Simulation summary

PbB2SO2F2 (Cm) was studied in r²SCAN+rVV10 (remark: doubtful), where its mean distance from S to its 2 nearest neighbours equals 2.004 Å.

Within r²SCAN+rVV10, monoclinic Pt2Si2S5O (Cm) is found to have a mean distance from S to its 2 nearest neighbours of 2.208 Å and a mean distance from O to its 2 nearest neighbours of 1.749 Å.

monoclinic K2PdS3 (C2/m) was studied in DFT-HSE06, where its mean distance from S to its 2 nearest neighbours equals 2.444 Å.

monoclinic Li2Ba2ZrSeS4 (C2/m) was studied in DFT-r2SCAN, where its mean distance from S to its 2 nearest neighbours equals 2.504 Å and its mean distance from Se to its 2 nearest neighbours equals 2.485 Å.

Within r²SCAN+D3(BJ), triclinic P4SeS (P-1) is found to have a mean distance from S to its 2 nearest neighbours of 2.147 Å.

Within DFT-r2SCAN, Ag2SO2 (Fdd2) is found to have a mean distance from S to its 2 nearest neighbours of 2.298 Å.

Within DFT-r2SCAN, Rb2K2Au4Se3S (Imm2) (remark: doubtful: two programs disagree under PBEsol) is found to have a mean distance from S to its 2 nearest neighbours of 2.321 Å.

monoclinic Si2Te3S (C2) was studied in DFT-r2SCAN, where its mean distance from S to its 2 nearest neighbours equals 2.161 Å and its mean distance from Te to its 2 nearest neighbours equals 2.524 Å.

Within DFT-r2SCAN, monoclinic MgB2Se3S (Cm) is found to have a mean distance from S to its 2 nearest neighbours of 1.924 Å and a mean distance from Se to its 2 nearest neighbours of 2.074 Å.

orthorhombic Fr4Au4SeS3 (Imm2) was studied in DFT-r2SCAN, where its mean distance from S to its 2 nearest neighbours equals 2.320 Å.

Within DFT-HSE06, triclinic Mg2Au4SeS7 (P1) is found to have a mean distance from S to its 2 nearest neighbours of 2.360 Å.

orthorhombic InGaTeS2 (Cmc2_1) was studied in r²SCAN+D3(BJ), where its mean distance from S to its 2 nearest neighbours equals 2.433 Å.

Within DFT-HSE06, triclinic Na2Al2Se3S (P1) is found to have a mean distance from S to its 2 nearest neighbours of 2.260 Å.

Within DFT-HSE06, Al2S3 (Cc) is found to have a mean distance from S to its 2 nearest neighbours of 2.254 Å.

monoclinic Si4Se5SO2 (C2) was studied in DFT-r2SCAN, where its mean distance from S to its 2 nearest neighbours equals 2.143 Å and its mean distance from Se to its 2 nearest neighbours equals 2.276 Å.

monoclinic Ac2Lu2Te3S3 (Cm) was studied in DFT-HSE06, where its mean distance from S to its 2 nearest neighbours equals 2.696 Å and its mean distance from Te to its 2 nearest neighbours equals 3.031 Å.